First-principles data

Compound, Symmetry, Case, Method, Remark, Result
CaPb₂Br₆ (calcium lead bromide), No. 12, "sheet, 2L", LDA, -, hole mass (harmonic mean over directions) 1.944 m_e
intermetallic Nb₄Pt, No. 69, "Pt_Nb⁰ (next to 10 Nb and 4 Pt), 35-atom supercell", r²SCAN, -, mean outward shift of the defect site's first shell of neighbours -0.003 Å; largest shift of a host atom 0.085 Å
LaIrSb (lanthanum iridium antimonide), No. 189, -, HSE06, -, density of states within about 0.2 eV of the Fermi level 0.446 states/eV per atom
intermetallic AgAl, No. 156, "Zn_Al (site 1 of 3), doped with 3.7% zinc", HSE06, -, density of states within about 0.4 eV of the Fermi level 0.251 states/eV per atom
ordered Sr₀.₅Ca₂.₅Ga₂P₄, No. 5, -, r²SCAN, -, energy of formation -1.02 eV/atom
ordered RuGe₀.₅Sn₀.₅, No. 123, "(110)-oriented surface, d_slab = 8.7 Å", r²SCAN, -, surface energy 1.18 J/m2
Ti2TaCo3, Imma, -, GGA-PBEsol, -, bulk modulus 213 GPa
PdN₂O₆, -, "V_N⁰ in a sheet, 36-atom supercell", HSE06, doubtful, electron affinity 5.35 eV
intermetallic Ca₂Pd₂Ga, No. 15, "(100)-oriented surface, d_slab = 19.1 Å", BEEF-vdW, doubtful: it includes the strain energy of another functional's geometry, surface energy 0.84 J/m2
Nb6AlSn, Pm-3, -, r²SCAN, -, density 8.111 g/cm³; mean distance to the nearest neighbour 2.629 Å; lattice constant a 5.241 Å; mean distance from Al to its 12 nearest neighbours 2.910 Å; mean distance from Sn to its 12 nearest neighbours 2.950 Å
intermetallic Y₂Rh₂Zn, No. 71, -, optB86b-vdW, doubtful: it includes the strain energy of another functional's geometry, energy of formation -0.78 eV/atom
intermetallic Co₆AgIrAl₈, No. 221, -, GGA-PBEsol, doubtful, net moment 0.09 μB/atom
Sc₂Zr₂BiAs (scandium zirconium bismuth arsenide), No. 107, "P_Bi, sublattice concentration 1/5", HSE06, -, substitution energy -1.69 eV
TiRhP, P-62m, -, GGA-PBEsol, -, lattice constant a 6.217 Å; lattice constant c 3.625 Å; density 7.461 g/cm³; mean distance to the nearest neighbour 2.419 Å; shortest distance between two atoms 2.340 Å
intermetallic Fe₅MnCoNi₅, No. 8, -, GGA-PBEsol, -, mean distance from Co to its 12 nearest neighbours 2.484 Å; mean distance from Mn to its 12 nearest neighbours 2.501 Å
Ba2MgAs2, Cmc21, "Cs substituting for Ba (7-fold site), 1 in 12", GGA-PBEsol, -, substitution energy 2.52 eV
intermetallic Rh₃CuAl₄, No. 47, "Al_Rh⁰ (site 1 of 2), relative to the pure elements, supercell of 32 atoms", vdW-DF-C09, doubtful: it includes the strain energy of another functional's geometry, defect formation energy 2.41 eV
PbTe₂ (lead telluride), No. 205, "(001)-oriented surface, d_slab = 3.8 Å", PET-OMat-S (machine-learned potential), -, surface energy 0.28 J/m2
ordered Ge₀.₅Si₂.₅C, No. 156, "N_C (next to 4 Si), sublattice concentration 1/8", GGA-PBEsol, -, density of states within about 0.4 eV of the Fermi level 0.267 states/eV per atom
intermetallic BaMnAl₃, No. 221, "La_Ba, sublattice concentration 1/8", PET-MAD-S 1.6 (machine-learned potential), -, substitution energy -0.58 eV
Mg2Sn5, P4/mbm, -, PET-MAD-S 1.6 (machine-learned potential), -, energy of formation -0.01 eV/atom
intermetallic Au₃Cu, No. 47, -, vdW-DF-cx, -, density of states within about 0.2 eV of the Fermi level 0.271 states/eV per atom; mean Fermi velocity 10.92 10⁵ m/s
intermetallic InAu, No. 221, -, PBEsol+SOC, -, density of states within about 0.4 eV of the Fermi level 0.411 states/eV per atom
intermetallic HfZrMoZn, No. 99, "V_Zn⁰, 32-atom supercell", HISS, -, density of states within about 0.4 eV of the Fermi level 0.672 states/eV per atom